We ran optB88-vdW//rev-vdW-DF2 on Ti(NH)F3* → Ti(NH)F2* + F* on N/Ti-terminated TiN(100) (remark: this method puts whole depositions too far uphill) and found that its reaction energy (each species adsorbed separately) is 0.84 eV.